Compound  Symmetry  Case  Theory  Remark  Ordinary RH at 295 K (H ∥ a, low-field limit, negative if electron-like) [×10⁻¹⁰ m³/C]  Ordinary RH (B ∥ b, B → 0, 295 K) [×10⁻¹⁰ m³/C]  Ordinary weak-field Hall coefficient at 295 K with the field along the c axis (negative for electron-like carriers) [×10⁻¹⁰ m³/C]  low-field ordinary Hall constant at 295 K, averaged over field directions (positive if hole-like) [×10⁻¹⁰ m³/C]
MoRhP  Pnma  r2SCAN structure, axes b < a < c  HSE06 + Boltzmann transport with a constant mean free path  the same calculation in r2SCAN missed its lab check; the mean Hall coefficient's sign depends on the scattering that is assumed; so anisotropic that a polycrystal's value can lie far from the mean  12.4  -32.9  -10.0  -10.2